DFT results

According to r²SCAN, Ag5AlSn2 in Pmm2, #25 has a compression modulus of 84 GPa. At the r²SCAN level, the (112) surface of Pd2Pt3Al2 in Ibam shows an electron work function of 5.0 eV. At the r²SCAN level, La3CuSiTe7 in P63, #173 shows a ρ of 6.10 g/cm³, an energy above the lowest-energy combination of other phases of -5 meV atom⁻¹ and a cohesive energy per atom of 4.27 eV per atom. According to r²SCAN, Zr16Ge16Sb5As2Te9 in P2, #3 has a cell volume per atom of 21 Å³ per atom. At the r2SCAN+rVV10 level, interstitial Cu in Mg2Sn3Se5S3 in P213 shows a partial atomic volume of a single added Cu atom of 10.0 Å³ and a net spin moment change of the simulation cell after inserting one copper atom of 0.00 μB. At the r²SCAN level, the (201) facet of TbRu2P in Pnma, #62 shows an electron work function of 3.6 eV. According to r²SCAN, AcPdTl in P63/mmc has a ΔHf of -0.6 eV per atom. At the r²SCAN level, Ba2SrO(O2)2 in I4/mmm, #139 shows a modulus of rigidity (G) of 43 GPa and an elastic modulus (E) of 110 GPa. At the r²SCAN level, CsSc3Pt2Sn in I4/mmm, #139 shows a modulus of rigidity (G) of 16 GPa and an elastic modulus (E) of 39 GPa. According to r2SCANh, a neutral O monovacancy in Ta2Te2O11 in C2/c, #15 has a vacancy-induced change in total magnetic moment of 0.00 μB. At the r²SCAN level, Ce16Cu2Zr3O40 in I4/m, #87 shows a maximum magnetic moment on an individual atom of 0.57 μB, a volume magnetization μ0M of 0.00 T and a min(E_non-FM) − EFM of -1 meV per magnetic atom. At the HSE level, Na15LiSi7O20(O2)2 in P1, #1 shows a ΔHf of -2.2 eV per atom. According to r²SCAN, Lu15In4HfN20 in R3m has a compression modulus of 191 GPa. At the r2SCAN+U level, K2FeGeSi2O9 in P-1, #2 shows a cell volume per atom of 13 Å³ per atom. According to HSE, ZnNiP2S6 in P21/c, #14 has a calculated direct band gap of 2.82 eV. At the r²SCAN level, the (11-20) facet of La2CoAlO6 in R-3, #148 (spin-restricted) shows a specific surface energy of 1.6 J m⁻². At the r²SCAN level, Ca10V6O25 in P-6, #174 shows a ΔHf of -3.1 eV per atom. At the a learned potential, on a structure that the potential relaxed and DFT didn't level, LuTe3 in Cm shows a MLIP-relaxed volume (no DFT relaxation) of 32.77 Å³ per atom, a MLFF formation energy E_form of the MLFF-optimised structure without DFT re-optimisation of -0.851 eV per atom and a MLP-predicted formation energy with respect to competing phases for a structure relaxed by the MLP only, without DFT of 138 meV atom⁻¹. According to r2SCAN+rVV10, Cs2Th2As3 in R-3m, #166 has a net magnetic moment μ of 0.0 μ_B/atom. According to r²SCAN, MgZn2O3 in P61 has a cell volume per atom of 12 Å³ per atom. According to r2SCAN+rVV10, ZnCrF7 in Imma, #74 has a calculated band gap of 0.6 eV. According to r²SCAN, the (100) facet of CaReO4 in I41/amd, #141 (remark: perhaps lowered by a distortion) has a specific surface energy of 0.4 J m⁻². At the r²SCAN level, Ti2Fe2CoGa in P-3m1, #164 shows a net magnetic moment μ of 0.0 μ_B/atom. According to r2SCAN+rVV10, TlDy2InSe4 in R-3m has a compression modulus of 45 GPa. According to r²SCAN, Mo3ReSi8 in Pmn21, #31 has a modulus of rigidity (G) of 153 GPa and an elastic modulus (E) of 369 GPa. At the r2SCAN+rVV10 level, CsSc16Te20 in P-6m2, #187 shows a net magnetic moment μ of 0.0 μ_B/atom. At the r²SCAN level, ZrSn in P4/mmm, #123 shows a net magnetic moment μ of 0.0 μ_B/atom. According to r2SCAN+rVV10, ZnGa2SnAs4 in I-42m has a ρ of 5.46 g/cm³, an energy above the lowest-energy combination of other phases of 6 meV atom⁻¹ and a cohesive energy per atom of 3.27 eV per atom. According to r2SCAN+U+rVV10, the (001) facet of K3Co5O10 in C2221, #20 has a specific surface energy of 0.8 J m⁻². According to r²SCAN, RbPt2Zn3 in Cmcm, #63 has a compression modulus of 68 GPa. At the r2SCAN+U level, ZnNi12O6(OH)8F6 in C2/m, #12 (remark: the magnetic order is undecided) shows a net magnetic moment μ of 0.2 μ_B/atom. At the r²SCAN level, the (104) facet of LiMg2AlF8 in P-421m, #113 shows a specific surface energy of 0.8 J m⁻².